compound	case	functional	remark	mean energy of the third-lowest majority-spin Ce f level in the conduction band (above the valence band edge) [eV]	bottom of the third-lowest majority-spin Ce f level in the conduction band (above the valence band edge) [eV]	top of the third-lowest majority-spin Ce f level in the conduction band (above the valence band edge) [eV]	filling of the third-lowest majority-spin Ce f level in the conduction band [%]	share on Ce of the third-lowest majority-spin Ce f level in the conduction band [%]
MgZnO2 (Pmc21) with 6.25% of the Mg sites occupied by Ce (1.3×10²¹ cm⁻³)	ordered alloy, periodic array of neutral dopants, at the undoped r2SCAN lattice, no spin-orbit coupling	LAK on r2SCAN geometries	not checked against measurements	5.68	5.60	5.89	0.0	81